Calculations on the first-order saddle point in the aqueous H$_3$O⁺ acid hydrolysis of the Al-N bond of the AlF$_2$(H$_2$O)-NHAl(OH)$_2$(H$_2$O) cluster modelling AlN (3 further explicit waters, etchant at 1 mol/L, hydrolysis; at this point: Al-N breaks) with ωB97M-V/SMD//B3LYP-D4 yield a bond order (Wiberg) of the Al–N linkage to the departing fragment of 0.07, a central Al atomic charge (IAO) of 1.59 e and an IAO charge on the leaving N of -1.09 e.